{"formula": "Ba3HfO9Ti2", "sg": "P4mm", "xc": "PBE+U", "me* [m0]": 0.75}
{"formula": "Hf2ZrSiO8", "sg": "P2", "xc": "r²SCAN", "me* [m0]": 0.94}
{"formula": "Cs2MnTe2", "sg": "Ibam", "xc": "GGA-PBEsol", "me* [m0]": 6.77}
{"formula": "ordered PbHf0.5Ti0.5O3", "sg": "P4/mmm", "xc": "revPBE", "remark": "doubtful", "me* [m0]": 0.76}
{"formula": "CaI3Rb", "sg": "Pnma", "xc": "revPBE", "me* [m0]": 0.77}
{"formula": "GeN2OSi", "sg": "P21", "xc": "GGA-PBEsol", "me* [m0]": 0.42}
{"formula": "Ga6PAs5", "sg": "P3m1", "case": "+2.4% biaxial strain in the (10-10) plane", "xc": "r²SCAN", "me* [m0]": 0.05}
{"formula": "β-tridymite O2Si", "case": "-3% biaxial strain in the (11-20) plane", "xc": "LAK", "me* [m0]": 0.60, "measured": "O2Si (amorphous): electron mass 0.5 m_e (film, tunnelling effective mass, thermally grown thin oxide, Fowler-Nordheim tunnelling)"}
{"formula": "AuBr4Ga", "case": "freestanding sheet", "xc": "GGA-PBE", "remark": "doubtful", "me* [m0]": 0.67}
{"formula": "BiNaO6Ti2", "sg": "P4/mmm", "xc": "PBE+U", "remark": "doubtful", "me* [m0]": 0.77}
{"formula": "C", "sg": "Ia-3", "case": "-1.2% biaxial strain in the (110) plane", "xc": "GGA-PBEsol", "me* [m0]": 0.43, "measured": "unstrained C (diamond, Fd-3m): electron mass 0.386 m_e (single crystal, conductivity, time-resolved cyclotron resonance)"}
{"formula": "low-temperature AsLi3O4", "case": "+2.4% uniaxial strain along [001], other dimensions held", "xc": "LDA", "me* [m0]": 0.60}
{"formula": "CdMnSeTe", "sg": "R3m", "case": "+2% uniaxial strain along [0001]", "xc": "LDA", "remark": "not the ground state; doubtful: the gap is so narrow that the bands may be inverted", "me* [m0]": 0.68}
{"formula": "CdMgO6Zn4", "sg": "P2/m", "case": "+1.6% biaxial strain in the (001) plane", "xc": "GGA-PBEsol", "me* [m0]": 0.18}
{"formula": "ordered Ge0.125Si0.875C", "sg": "P3m1", "xc": "GGA-PBEsol", "me* [m0]": 0.35}
{"formula": "zinc-blende SiGe", "sg": "F-43m", "xc": "WC", "me* [m0]": 0.27}